{"formula": "amorphous In2O3", "case": "In atom (bonded to 5 O at 2.08 to 2.27 Å) (the higher in coupling of 2 such), defect-free, quenched sample 2", "xc": "r²SCAN with semicore states", "remark": "such values missed their lab check, which had only other elements; a learned potential made the glass", "¹¹⁵In quadrupolar coupling constant C_Q [MHz]": 183}
{"formula": "a-InGaZnO₄ (low density, 5.53 g/cc)", "case": "In atom (bonded to 6 O; 2.53 Å from the defect) at interstitial H (charge -1; as H on metal; nearest metals Ga at 1.6 Å, In at 2.5 Å, In at 2.5 Å, Zn at 2.6 Å and Ga at 2.6 Å)", "xc": "LAK on r²SCAN geometries", "remark": "such values missed their lab check, which had only other elements; a learned potential made the glass; usually not the lowest form at this charge", "¹¹⁵In quadrupolar coupling constant C_Q [MHz]": 139}
{"formula": "amorphous 10:1:1 indium-gallium-zinc oxide", "case": "In atom (bonded to 6 O at 2.09 to 2.41 Å), pristine structure from quench run 2", "xc": "r²SCAN with semicore states", "remark": "such values missed their lab check, which had only other elements; a learned potential made the glass", "¹¹⁵In quadrupolar coupling constant C_Q [MHz]": 221}
{"formula": "amorphous In-Ga-Zn oxide (In:Ga:Zn = 1:3:2)", "case": "In atom (bonded to 6 O; 2.90 Å from the defect) at interstitial H (charge -1; as a hydroxyl; nearest metals Ga at 2.4 Å, Zn at 2.6 Å, In at 2.9 Å, Zn at 3.0 Å and Zn at 3.0 Å)", "xc": "r2SCAN", "remark": "such values missed their lab check, which had only other elements; a learned potential made the glass; metals trap two of the electrons, and in HSE06 such forms are almost never as stable as charge +1; includes a lasting rearrangement of the glass", "¹¹⁵In quadrupolar coupling constant C_Q [MHz]": 327, "electric-field-gradient (EFG) asymmetry η": 0.65}
{"formula": "amorphous 3:1:1 indium-gallium-zinc oxide", "case": "In atom (neighbours O at 2.08, 2.11, 2.21, 2.22 and 2.32 Å; nearest metal Zn at 3.19 Å; 2.2 Å from the defect) at an O vacancy (charge +2; the missing O was bonded to 3 In; nearest metals In at 2.2 Å, In at 2.2 Å, In at 2.7 Å, In at 3.4 Å and In at 3.6 Å)", "xc": "HSE06 on r²SCAN geometries", "remark": "such values missed their lab check, which had only other elements; a learned potential made the glass; includes a lasting rearrangement of the glass", "¹¹⁵In quadrupolar coupling constant C_Q [MHz]": -202, "electric-field-gradient (EFG) asymmetry η": 0.47}
{"formula": "amorphous 4:2:3 indium-gallium-zinc oxide", "case": "In atom (bonded to 5 O; 3.16 Å from the defect) at an O vacancy (charge 0; the missing O was bonded to 1 In, 1 Ga and 1 Zn; nearest metals Ga at 1.5 Å, Zn at 1.6 Å, In at 2.1 Å, In at 3.2 Å and In at 3.4 Å)", "xc": "r2SCAN", "remark": "such values missed their lab check, which had only other elements; a learned potential made the glass; the sign means little, as η is near 1", "¹¹⁵In quadrupolar coupling constant C_Q [MHz]": 203, "electric-field-gradient (EFG) asymmetry η": 0.95}
{"formula": "amorphous 1:1:2 indium-gallium-zinc oxide", "case": "In atom (bonded to 6 O at 2.12 to 2.24 Å), pristine structure from quench run 5", "xc": "r2SCAN", "remark": "such values missed their lab check, which had only other elements; a learned potential made the glass", "¹¹⁵In quadrupolar coupling constant C_Q [MHz]": 147, "electric-field-gradient (EFG) asymmetry η": 0.42}
{"formula": "amorphous 1:1:4 indium-gallium-zinc oxide", "case": "In atom (bonded to 5 O; 2.64 Å from the defect) at interstitial H (charge -1; as a hydroxyl; nearest metals Ga at 2.5 Å, Zn at 2.6 Å, Zn at 2.6 Å, In at 2.6 Å and Zn at 2.7 Å)", "xc": "r2SCAN", "remark": "such values missed their lab check, which had only other elements; a learned potential made the glass; it may ionize in a larger cell; metals trap two of the electrons, and in HSE06 such forms are almost never as stable as charge +1", "¹¹⁵In quadrupolar coupling constant C_Q [MHz]": 172, "electric-field-gradient (EFG) asymmetry η": 0.78}
{"formula": "amorphous 4:1:1 indium-gallium-zinc oxide", "case": "In atom (bonded to 5 O and 1 H; to 6 O without the defect; 2.25 Å from the defect) at an O vacancy holding one H (charge +1; as H on metal; the missing O was bonded to 3 In and 1 Ga; nearest metals In at 2.2 Å, In at 2.2 Å, In at 2.3 Å, Ga at 2.4 Å and In at 3.1 Å)", "xc": "LAK on r²SCAN geometries", "remark": "such values missed their lab check, which had only other elements; a learned potential made the glass; the sign means little, as η is near 1", "¹¹⁵In quadrupolar coupling constant C_Q [MHz]": 128}
{"formula": "amorphous In-Ga-Zn oxide (In:Ga:Zn = 2:1:1)", "case": "In atom (bonded to 5 O and 1 H; to 5 O without the defect; 1.95 Å from the defect) at an O vacancy holding one H (charge -1; as H on metal; the missing O was bonded to 1 In and 2 Ga; nearest metals Ga at 1.9 Å, In at 2.0 Å, Ga at 2.7 Å, Zn at 3.1 Å and Zn at 3.3 Å)", "xc": "HSE06 on r²SCAN geometries", "remark": "such values missed their lab check, which had only other elements; a learned potential made the glass; it may ionize in a larger cell; metals trap two of the electrons, and in HSE06 such forms are almost never as stable as charge +1", "¹¹⁵In quadrupolar coupling constant C_Q [MHz]": 163}
{"formula": "amorphous oxide of In and Ga in the atomic ratio 3:1", "case": "In atom (bonded to 5 O; 3.88 Å from the defect) at an O vacancy (charge +2; the missing O was bonded to 3 In; nearest metals In at 2.2 Å, In at 2.3 Å, In at 2.3 Å, In at 3.6 Å and In at 3.6 Å)", "xc": "HSE06 on r²SCAN geometries", "remark": "such values missed their lab check, which had only other elements; a learned potential made the glass", "¹¹⁵In quadrupolar coupling constant C_Q [MHz]": -333}
{"formula": "amorphous In-Ga oxide (In:Ga = 1:5)", "case": "In atom (bonded to 6 O; 3.91 Å from the defect) at an O vacancy (charge 0; the missing O was bonded to 3 Ga; nearest metals Ga at 1.5 Å, Ga at 1.6 Å, Ga at 2.2 Å, Ga at 3.5 Å and Ga at 3.9 Å)", "xc": "LAK on r²SCAN geometries", "remark": "such values missed their lab check, which had only other elements; a learned potential made the glass", "¹¹⁵In quadrupolar coupling constant C_Q [MHz]": 130}